DFT results

scalar-relativistic ωB97M-V gives a free pair of neutral bromine and yttrium atoms (lowest electronic state found, head-on collision, by centre-of-mass energy) (remark: not checked against measurements) a distance of closest approach (at 1 eV) of 1.903 Å, a distance of closest approach (at 3 eV) of 1.837 Å, a distance of closest approach (at 10 eV) of 1.681 Å, a distance of closest approach (at 30 eV) of 1.459 Å, a distance of closest approach (at 100 eV) of 1.153 Å and a distance of closest approach (at 300 eV) of 0.877 Å.

scalar-relativistic PBE0 gives a free pair of neutral boron and yttrium atoms (lowest electronic state found, head-on collision, by centre-of-mass energy) (remark: not checked against measurements) a distance of closest approach (at 1000 eV) of 0.374 Å and a distance of closest approach (at 3000 eV) of 0.2273 Å.

scalar-relativistic LDA gives an isolated pair of neutral Ga and Zr atoms (lowest electronic state found, head-on collision, by centre-of-mass energy) (remark: not checked against measurements) a distance of closest approach (at 1000 eV) of 0.610 Å and a distance of closest approach (at 3000 eV) of 0.4307 Å.

scalar-relativistic r2SCAN gives a free pair of neutral boron and rhenium atoms (lowest electronic state found, head-on collision, by centre-of-mass energy) (remark: not checked against measurements) a distance of closest approach (at 1000 eV) of 0.4168 Å and a distance of closest approach (at 3000 eV) of 0.2723 Å.

scalar-relativistic Hartree-Fock gives a free pair of neutral scandium and rhodium atoms (lowest electronic state found, head-on collision, by centre-of-mass energy) (remark: not checked against measurements) a distance of closest approach (at 3 eV) of 1.704 Å, a distance of closest approach (at 10 eV) of 1.467 Å, a distance of closest approach (at 30 eV) of 1.261 Å, a distance of closest approach (at 100 eV) of 1.017 Å, a distance of closest approach (at 300 eV) of 0.803 Å and a distance of closest approach (at 1000 eV) of 0.588 Å.

scalar-relativistic MP2 predicts that an isolated pair of neutral As and Tc atoms (lowest electronic state found, head-on collision, by centre-of-mass energy) (remark: not checked against measurements) has a distance of closest approach (at 1 eV) of 1.759 Å, a distance of closest approach (at 3 eV) of 1.690 Å, a distance of closest approach (at 10 eV) of 1.545 Å, a distance of closest approach (at 30 eV) of 1.355 Å, a distance of closest approach (at 300 eV) of 0.861 Å and a distance of closest approach (at 1000 eV) of 0.623 Å.

scalar-relativistic MP2 predicts that a free pair of neutral copper and xenon atoms (lowest electronic state found, head-on collision, by centre-of-mass energy) (remark: not checked against measurements) has a distance of closest approach (at 1 eV) of 2.099 Å, a distance of closest approach (at 3 eV) of 1.882 Å, a distance of closest approach (at 10 eV) of 1.629 Å, a distance of closest approach (at 30 eV) of 1.381 Å and a distance of closest approach (at 100 eV) of 1.107 Å.

scalar-relativistic LDA predicts that a free pair of neutral oxygen and neon atoms (lowest electronic state found, head-on collision, by centre-of-mass energy) (remark: not checked against measurements) has a distance of closest approach (at 1000 eV) of 0.2795 Å and a distance of closest approach (at 3000 eV) of 0.1552 Å.

scalar-relativistic ωB97M-V predicts that a free pair of neutral bromine and antimony atoms (lowest electronic state found, head-on collision, by centre-of-mass energy) (remark: not checked against measurements) has a distance of closest approach (at 1000 eV) of 0.677 Å and a distance of closest approach (at 3000 eV) of 0.4764 Å.

scalar-relativistic PBE0 gives a free pair of neutral niobium and tellurium atoms (lowest electronic state found, head-on collision, by centre-of-mass energy) (remark: not checked against measurements) a distance of closest approach (at 1000 eV) of 0.705 Å and a distance of closest approach (at 3000 eV) of 0.503 Å.

scalar-relativistic r2SCAN predicts that a free pair of neutral nitrogen and chlorine atoms (lowest electronic state found, head-on collision, by centre-of-mass energy) (remark: not checked against measurements) has a distance of closest approach (at 1000 eV) of 0.3228 Å and a distance of closest approach (at 3000 eV) of 0.1928 Å.

scalar-relativistic PBE0 predicts that a free pair of neutral aluminum and yttrium atoms (lowest electronic state found, head-on collision, by centre-of-mass energy) (remark: not checked against measurements) has a distance of closest approach (at 1000 eV) of 0.507 Å and a distance of closest approach (at 3000 eV) of 0.3318 Å.

scalar-relativistic r2SCAN gives a free pair of neutral titanium and tin atoms (lowest electronic state found, head-on collision, by centre-of-mass energy) (remark: not checked against measurements) a distance of closest approach (at 300 eV) of 0.845 Å, a distance of closest approach (at 1000 eV) of 0.607 Å and a distance of closest approach (at 3000 eV) of 0.4203 Å.

scalar-relativistic LDA gives a free pair of neutral chlorine and manganese atoms (lowest electronic state found, head-on collision, by centre-of-mass energy) (remark: not checked against measurements) a distance of closest approach (at 1000 eV) of 0.4713 Å and a distance of closest approach (at 3000 eV) of 0.3144 Å.

scalar-relativistic PBE0 predicts that a free pair of neutral gallium and xenon atoms (lowest electronic state found, head-on collision, by centre-of-mass energy) (remark: not checked against measurements) has a distance of closest approach (at 1000 eV) of 0.656 Å and a distance of closest approach (at 3000 eV) of 0.4654 Å.

scalar-relativistic LDA predicts that a free pair of neutral nickel and copper atoms (lowest electronic state found, head-on collision, by centre-of-mass energy) (remark: not checked against measurements) has a distance of closest approach (at 1000 eV) of 0.531 Å and a distance of closest approach (at 3000 eV) of 0.3798 Å.

scalar-relativistic CCSD(T) gives a free pair of neutral hafnium and platinum atoms (lowest electronic state found, head-on collision, by centre-of-mass energy) (remark: not checked against measurements) a distance of closest approach (at 300 eV) of 0.988 Å.

scalar-relativistic LDA predicts that an isolated pair of neutral Cd and Au atoms (lowest electronic state found, head-on collision, by centre-of-mass energy) (remark: not checked against measurements) has a distance of closest approach (at 1 eV) of 2.036 Å, a distance of closest approach (at 3 eV) of 1.932 Å, a distance of closest approach (at 10 eV) of 1.749 Å, a distance of closest approach (at 30 eV) of 1.531 Å, a distance of closest approach (at 100 eV) of 1.258 Å and a distance of closest approach (at 300 eV) of 1.003 Å.

scalar-relativistic CCSD(T) predicts that an isolated pair of neutral C and Ca atoms (lowest electronic state found, head-on collision, by centre-of-mass energy) (remark: not checked against measurements) has a distance of closest approach (at 1000 eV) of 0.3212 Å and a distance of closest approach (at 3000 eV) of 0.1923 Å.

scalar-relativistic PBE0 predicts that a free pair of neutral krypton and mercury atoms (lowest electronic state found, head-on collision, by centre-of-mass energy) (remark: not checked against measurements) has a distance of closest approach (at 1000 eV) of 0.713 Å and a distance of closest approach (at 3000 eV) of 0.519 Å.

scalar-relativistic LDA gives a free pair of neutral phosphorus and osmium atoms (lowest electronic state found, head-on collision, by centre-of-mass energy) (remark: not checked against measurements; lacks spin-orbit coupling, which matters here) a distance of closest approach (at 1 eV) of 1.564 Å, a distance of closest approach (at 3 eV) of 1.525 Å, a distance of closest approach (at 10 eV) of 1.426 Å, a distance of closest approach (at 30 eV) of 1.263 Å, a distance of closest approach (at 100 eV) of 1.031 Å and a distance of closest approach (at 300 eV) of 0.808 Å.

scalar-relativistic MP2 predicts that a free pair of neutral rhodium and indium atoms (lowest electronic state found, head-on collision, by centre-of-mass energy) (remark: not checked against measurements) has a distance of closest approach (at 1 eV) of 1.864 Å, a distance of closest approach (at 3 eV) of 1.805 Å, a distance of closest approach (at 10 eV) of 1.660 Å, a distance of closest approach (at 30 eV) of 1.464 Å, a distance of closest approach (at 100 eV) of 1.205 Å and a distance of closest approach (at 300 eV) of 0.951 Å.

scalar-relativistic Hartree-Fock gives a free pair of neutral iron and mercury atoms (lowest electronic state found, head-on collision, by centre-of-mass energy) (remark: not checked against measurements) a distance of closest approach (at 1 eV) of 2.519 Å, a distance of closest approach (at 3 eV) of 2.137 Å, a distance of closest approach (at 10 eV) of 1.761 Å, a distance of closest approach (at 30 eV) of 1.457 Å, a distance of closest approach (at 100 eV) of 1.142 Å and a distance of closest approach (at 300 eV) of 0.884 Å.

scalar-relativistic LDA predicts that a free pair of neutral fluorine and thallium atoms (lowest electronic state found, head-on collision, by centre-of-mass energy) (remark: not checked against measurements) has a distance of closest approach (at 300 eV) of 0.736 Å, a distance of closest approach (at 1000 eV) of 0.519 Å and a distance of closest approach (at 3000 eV) of 0.3524 Å.

scalar-relativistic ωB97M-V predicts that a free pair of neutral calcium and lead atoms (lowest electronic state found, head-on collision, by centre-of-mass energy) (remark: not checked against measurements; lacks spin-orbit coupling, which matters here) has a distance of closest approach (at 1 eV) of 2.342 Å, a distance of closest approach (at 3 eV) of 2.151 Å, a distance of closest approach (at 10 eV) of 1.810 Å, a distance of closest approach (at 30 eV) of 1.501 Å and a distance of closest approach (at 100 eV) of 1.172 Å.

scalar-relativistic Hartree-Fock gives an isolated pair of neutral Pd and Ir atoms (lowest electronic state found, head-on collision, by centre-of-mass energy) (remark: not checked against measurements) a distance of closest approach (at 300 eV) of 0.967 Å, a distance of closest approach (at 1000 eV) of 0.737 Å and a distance of closest approach (at 3000 eV) of 0.542 Å.

scalar-relativistic r2SCAN predicts that a free pair of neutral beryllium and neon atoms (lowest electronic state found, head-on collision, by centre-of-mass energy) (remark: not checked against measurements) has a distance of closest approach (at 1000 eV) of 0.1995 Å and a distance of closest approach (at 3000 eV) of 0.1051 Å.

scalar-relativistic Hartree-Fock predicts that a free pair of neutral helium and niobium atoms (lowest electronic state found, head-on collision, by centre-of-mass energy) (remark: not checked against measurements) has a distance of closest approach (at 1 eV) of 1.686 Å, a distance of closest approach (at 3 eV) of 1.443 Å, a distance of closest approach (at 10 eV) of 1.176 Å, a distance of closest approach (at 30 eV) of 0.916 Å, a distance of closest approach (at 100 eV) of 0.643 Å and a distance of closest approach (at 300 eV) of 0.4433 Å.

scalar-relativistic r2SCAN gives a free pair of neutral scandium and manganese atoms (lowest electronic state found, head-on collision, by centre-of-mass energy) (remark: not checked against measurements) a distance of closest approach (at 1 eV) of 1.572 Å, a distance of closest approach (at 3 eV) of 1.458 Å, a distance of closest approach (at 10 eV) of 1.302 Å, a distance of closest approach (at 30 eV) of 1.115 Å, a distance of closest approach (at 100 eV) of 0.886 Å and a distance of closest approach (at 300 eV) of 0.690 Å.

scalar-relativistic LDA gives a free pair of neutral calcium and germanium atoms (lowest electronic state found, head-on collision, by centre-of-mass energy) (remark: not checked against measurements) a distance of closest approach (at 1 eV) of 1.966 Å, a distance of closest approach (at 3 eV) of 1.793 Å, a distance of closest approach (at 10 eV) of 1.539 Å, a distance of closest approach (at 30 eV) of 1.286 Å, a distance of closest approach (at 100 eV) of 1.006 Å and a distance of closest approach (at 300 eV) of 0.748 Å.

scalar-relativistic PBE0 gives a free pair of neutral sodium and bromine atoms (lowest electronic state found, head-on collision, by centre-of-mass energy) (remark: not checked against measurements) a distance of closest approach (at 1000 eV) of 0.4598 Å and a distance of closest approach (at 3000 eV) of 0.3025 Å.

scalar-relativistic Hartree-Fock predicts that an isolated pair of neutral Xe and Ba atoms (lowest electronic state found, head-on collision, by centre-of-mass energy) (remark: not checked against measurements) has a distance of closest approach (at 1 eV) of 3.086 Å, a distance of closest approach (at 3 eV) of 2.636 Å, a distance of closest approach (at 10 eV) of 2.201 Å, a distance of closest approach (at 30 eV) of 1.819 Å, a distance of closest approach (at 100 eV) of 1.403 Å and a distance of closest approach (at 300 eV) of 1.058 Å.